Simulation summary

1. Sc2ZnN in Cmcm, (001) surface, 4.4 Å film: PET-OMat-S (machine-learned potential) E$_{surf}$ 1.15 J/m^2
2. IrCo3Ni2 in P3m1, (11-20) surface, 6.4 Å film: PET-OMat-S (machine-learned potential) E$_{surf}$ 2.45 J/m^2
3. K$_{2}$Ag$_{2}$GeSe$_{4}$ in Fddd, (010) facet, 6.8 Å film: DFT-r2SCAN E$_{surf}$ 0.25 J/m^2
4. Pd$_{6}$Ag$_{5}$Bi in Cmmm, (010) facet, 12.5 Å film: DFT-HSE06 (remark: doubtful: it includes the strain energy of another functional's geometry) E$_{surf}$ 1.04 J/m^2
5. CdSn4Se5 in I4/mmm, (110) surface, 11.8 Å film: r²SCAN+SOC E$_{surf}$ 0.10 J/m^2
6. CaCoNiSi$_{2}$ in I$\bar{4}$m2, (100) facet, 7.7 Å film: DFT-HSE06 (remark: doubtful: it includes the strain energy of another functional's geometry) E$_{surf}$ 1.57 J/m^2
7. RuIr$_{2}$Co$_{2}$ in P$\bar{3}$m1, (10$\bar{1}$0) facet, 4.6 Å film: DFT (LDA) (remark: doubtful: it includes the strain energy of another functional's geometry) E$_{surf}$ 3.74 J/m^2
8. Ca$_{2}$Zn$_{3}$ in Immm, (100) facet, 6.6 Å film: BLYP E$_{surf}$ 0.78 J/m^2
9. Pb$_{3}$SnSSe$_{3}$ in Cm, (010) facet, 4.2 Å film: DFT-HSE06 E$_{surf}$ 0.15 J/m^2
10. ZrTaSi in P4/nmm, (100) facet, 5.7 Å film: r²SCAN+SOC (remark: doubtful: it includes the strain energy of another functional's geometry) E$_{surf}$ 2.55 J/m^2
11. Ti3Nb2 in I4/mmm, (001) surface, 7.3 Å film: DFT-r2SCAN E$_{surf}$ 1.76 J/m^2
12. PtNi$_{3}$Si$_{4}$ in P2$_{1}$/m, (010) facet, 8.5 Å film: DFT (LDA) (remark: doubtful: it includes the strain energy of another functional's geometry) E$_{surf}$ 2.17 J/m^2
13. Sc$_{3}$Rh$_{2}$PdGa$_{3}$ in P$\bar{6}$2m, (10$\bar{1}$0) facet, 18.6 Å film: optB88-vdW (remark: doubtful: it includes the strain energy of another functional's geometry) E$_{surf}$ 1.75 J/m^2
14. MgHgZnS$_{3}$ in Imm2, (010) facet, 8.0 Å film: DFT (LDA) (remark: doubtful: it includes the strain energy of another functional's geometry) E$_{surf}$ 0.60 J/m^2
15. ScMoC$_{2}$ in P6$_{3}$/mmc, (11$\bar{2}$0) facet, 7.8 Å film: DFT (LDA) (remark: doubtful: it includes the strain energy of another functional's geometry) E$_{surf}$ 3.13 J/m^2
16. ordered Hg$_{0.2}$Zn$_{0.8}$Te in R3m, (11$\bar{2}$0) facet, 4.4 Å film: DFT-r2SCAN E$_{surf}$ 0.21 J/m^2
17. AuSb in R$\bar{3}$m, (11$\bar{2}$0) facet, 8.2 Å film: DFT-HSE06 (remark: doubtful: it includes the strain energy of another functional's geometry) E$_{surf}$ 0.34 J/m^2
18. V$_{4}$Ru$_{4}$Ni$_{5}$ in I4/m, (100) facet, 9.2 Å film: PET-OMat-S (machine-learned potential) E$_{surf}$ 2.79 J/m^2
19. Cd4SSe3 in C2/m, (010) surface, 3.9 Å film: PET-OMat-S (machine-learned potential) E$_{surf}$ 0.27 J/m^2
20. W$_{2}$Cr in I4/mmm, (110) facet, 10.8 Å film: HSEsol (remark: doubtful: it includes the strain energy of another functional's geometry) E$_{surf}$ 3.92 J/m^2
21. BaPd$_{2}$GaSb in P4/nmm, (100) facet, 9.3 Å film: DFT (LDA) (remark: doubtful: it includes the strain energy of another functional's geometry) E$_{surf}$ 1.01 J/m^2
22. V$_{2}$Pd$_{3}$ in Cmcm, (110) facet, 8.9 Å film: MS-B86bl (remark: doubtful: it includes the strain energy of another functional's geometry) E$_{surf}$ 2.19 J/m^2
23. BaInGe in P3m1, (11$\bar{2}$0) facet, 6.8 Å film: mBEEF (remark: doubtful: it includes the strain energy of another functional's geometry) E$_{surf}$ 0.57 J/m^2
24. Sr$_{3}$SeTe$_{2}$ in Immm, (010) facet, 13.0 Å film: DFT-HSE06 E$_{surf}$ 0.30 J/m^2
25. KNaPH in P3m1, (11$\bar{2}$0) facet, 12.4 Å film: DFT-HSE06 E$_{surf}$ 0.36 J/m^2
26. Sr$_{2}$SiF$_{8}$ in C2/m, (001) facet, 13.1 Å film: WC (remark: doubtful: it includes the strain energy of another functional's geometry) E$_{surf}$ 0.62 J/m^2
27. Mn$_{2}$Zr$_{2}$CGe$_{2}$ in I4/mmm, (100) facet, 7.6 Å film: MACE-MPA-0 (machine-learned potential) E$_{surf}$ 1.58 J/m^2
28. TaW$_{4}$Mo$_{5}$ in P4/mmm, (101) facet, 6.2 Å film: PET-MAD-S 1.6 (machine-learned potential) E$_{surf}$ 3.66 J/m^2
29. HfNbSn in I4/mmm, (100) facet, 8.0 Å film: DFT-r2SCAN E$_{surf}$ 2.05 J/m^2
30. wurtzite MnTe in P6$_{3}$mc, (11$\bar{2}$0) facet, 6.6 Å film: DFT-PBEsol (remark: not the ground state) E$_{surf}$ 0.37 J/m^2
31. 4H hexagonal Ag, (10$\bar{1}$1) facet, 9.0 Å film: DFT-PBEsol E$_{surf}$ 1.10 J/m^2 [observed: Ag (Fm-3m): mean surface energy = 1.14 J/m² (crystal-vapor)]
32. ordered In$_{0.25}$Al$_{0.75}$P$_{0.75}$Sb$_{0.25}$ in R3m, (11$\bar{2}$0) facet, 8.1 Å film: DFT-r2SCAN E$_{surf}$ 0.72 J/m^2